Simulation summary

cubic TiW in Pm-3m was studied in r2SCAN meta-GGA, where its density of states within about 0.2 eV of the Fermi level equals 1.606 states/eV per atom, its mean Fermi velocity equals 4.607 10⁵ m/s and its energy relative to the P4/mmm structure equals -7.91 meV/atom. monoclinic Ti2W3 in C2/m was studied in DFT (PBE), where its density of states within about 0.2 eV of the Fermi level equals 1.065 states/eV per atom. tetragonal Th2Cu in I4/mcm was studied in r²SCAN+rVV10, where its density of states within about 0.2 eV of the Fermi level equals 1.037 states/eV per atom. monoclinic HfZr2WC4 in Cm was studied in DFT (PBE), where its density of states within about 0.2 eV of the Fermi level equals 0.293 states/eV per atom. hexagonal Eu3PBi in P-6m2 was studied in DFT-LDA, where its density of states within about 0.2 eV of the Fermi level equals 1.142 states/eV per atom, its spin polarisation near the Fermi level equals 95.54 % and its largest spin moment on one atom equals 6.789 μB. Within DFT (PBE), orthorhombic Zr2Au3In3 in Amm2 is found to have a density of states within about 0.2 eV of the Fermi level of 0.535 states/eV per atom. orthorhombic TiWSi4 in Amm2 (-3.6% biaxial strain in the (001) plane) was studied in TPSS, where its density of states within about 0.2 eV of the Fermi level equals 0.547 states/eV per atom, its energy relative to the unstrained cell equals 32.98 meV/atom and its mean in-plane stress, positive in tension equals -10.03 GPa. Within AM05, FePt in Pm-3m (remark: not the ground state) is found to have a density of states within about 0.2 eV of the Fermi level of 1.513 states/eV per atom, a mean Fermi velocity of 2.859 10⁵ m/s, a spin polarisation near the Fermi level of -82.53 % and a largest spin moment on one atom of 3.024 μB. As measured, FePt (chemically ordered) has an ordered moment of 2.8 μB (for Fe, neutron diffraction). Within DFT (PBE), tetragonal WReO6 in P4/mmm is found to have a density of states within about 0.2 eV of the Fermi level of 0.165 states/eV per atom. Within DFT (PBE), TiNbN2 in P-6m2 (at 2 GPa) is found to have a density of states within about 0.2 eV of the Fermi level of 0.453 states/eV per atom and a mean Fermi velocity of 3.722 10⁵ m/s. monoclinic PtAg in Pm (on the lattice of AuAg) was studied in RPBE, where its density of states within about 0.2 eV of the Fermi level equals 0.700 states/eV per atom. orthorhombic ZnB4Sn in Pmmm was studied in rev-vdW-DF2, where its density of states within about 0.2 eV of the Fermi level equals 0.251 states/eV per atom. rock-salt VN in Fm-3m was studied in DFT (PBEsol), where its density of states within about 0.2 eV of the Fermi level equals 0.859 states/eV per atom. Within DFT (PBE), Ag3Cu3Sn2 in Pmm2 (+0.75% biaxial strain in the (100) plane) is found to have a density of states within about 0.2 eV of the Fermi level of 0.292 states/eV per atom and a mean in-plane stress, positive in tension of 0.533 GPa. Within DFT-LDA, tetragonal SeMoO6 in P4/mmm (at 7.5 GPa) is found to have a density of states within about 0.2 eV of the Fermi level of 0.505 states/eV per atom. Within DFT (PBEsol), In in I4/mmm is found to have a density of states within about 0.2 eV of the Fermi level of 0.439 states/eV per atom and a mean Fermi velocity of 15.31 10⁵ m/s. tetragonal MnCo6Pt in P4/mmm was studied in PBE+rVV10L, where its density of states within about 0.2 eV of the Fermi level equals 1.576 states/eV per atom, its spin polarisation near the Fermi level equals -21.92 % and its largest spin moment on one atom equals 1.644 μB. rhombohedral Mn2Ir4HgGe in R-3m (+1.5% biaxial strain in the (0001) plane) was studied in DFT (PBE), where its density of states within about 0.2 eV of the Fermi level equals 0.613 states/eV per atom, its spin polarisation near the Fermi level equals 86.13 %, its largest spin moment on one atom equals 3.459 μB, its energy relative to the unstrained cell equals 7.551 meV/atom and its mean in-plane stress, positive in tension equals 5.277 GPa. monoclinic Co2Cu2AlGaAs2 in Pm was studied in DFT (PBE), where its density of states within about 0.2 eV of the Fermi level equals 0.414 states/eV per atom. Cd2InSbO2 in I4/mmm (at 5 GPa) was studied in WC, where its density of states within about 0.2 eV of the Fermi level equals 0.119 states/eV per atom. LaMoGe3 in P63/mmc (on the lattice of LaCrGe3) was studied in DFT (PBE), where its density of states within about 0.2 eV of the Fermi level equals 0.376 states/eV per atom. orthorhombic Mo3Fe3Ge2 in Pmmm (-4.5% uniaxial strain along [100]) was studied in DFT-LDA (remark: doubtful), where its density of states within about 0.2 eV of the Fermi level equals 0.947 states/eV per atom, its spin polarisation near the Fermi level equals -11.15 % and its largest spin moment on one atom equals 2.145 μB. tetragonal AgCu2Al3 in P4/mmm was studied in DFT (PBEsol), where its density of states within about 0.2 eV of the Fermi level equals 0.322 states/eV per atom. HfTiC2 in R-3m (-2.25% biaxial strain in the (0001) plane) was studied in LAK, where its density of states within about 0.2 eV of the Fermi level equals 0.117 states/eV per atom. orthorhombic ZrV2W3 in Cmmm (on the lattice of TaV2W3) was studied in DFT (PBE), where its density of states within about 0.2 eV of the Fermi level equals 0.876 states/eV per atom. Within DFT (PBE), trigonal V3Co2NiSi3 in P3m1 (-0.8% uniaxial strain along [1-100]) is found to have a density of states within about 0.2 eV of the Fermi level of 0.538 states/eV per atom, a spin polarisation near the Fermi level of 14.11 %, a largest spin moment on one atom of 0.254 μB, an energy relative to the unstrained cell of 0.597 meV/atom and a uniaxial stress, positive in tension of -1.791 GPa. Within DFT (PBE), hcp Mg in P63/mmc is found to have a density of states within about 0.2 eV of the Fermi level of 0.410 states/eV per atom, a Drude plasma energy (mean over directions) of 7.697 eV, a Drude plasma energy (in the basal plane) of 7.554 eV, a Drude plasma energy (along c) of 7.976 eV, a resistivity times mean free path, ρλ (mean over directions) of 9.596 10⁻¹⁶ Ω m² and a resistivity times mean free path, ρλ (in the basal plane) of 9.797 10⁻¹⁶ Ω m². rhombohedral PbSiCSn in R3m was studied in vdW-DF-C09, where its density of states within about 0.2 eV of the Fermi level equals 0.350 states/eV per atom and its mean Fermi velocity equals 8.239 10⁵ m/s. Within DFT (PBE), orthorhombic W2CoNi in Pmmm is found to have a density of states within about 0.2 eV of the Fermi level of 0.735 states/eV per atom and a mean Fermi velocity of 3.735 10⁵ m/s. rhombohedral Li2VOsO6 in R3 was studied in DFT (PBE), where its density of states within about 0.2 eV of the Fermi level equals 0.563 states/eV per atom. Within SCAN, trigonal AgAuCu2Sn4 in P3m1 (on the lattice of CoAuCu2Sn4) is found to have a density of states within about 0.2 eV of the Fermi level of 0.300 states/eV per atom. Within revPBE, trigonal Ni3AuIn2 in P-3m1 is found to have a density of states within about 0.2 eV of the Fermi level of 0.562 states/eV per atom.